{"compound": "Fe2CoP", "space_group": "I-4", "method": "r2SCAN", "states at the Fermi level [per eV per atom]": 0.62}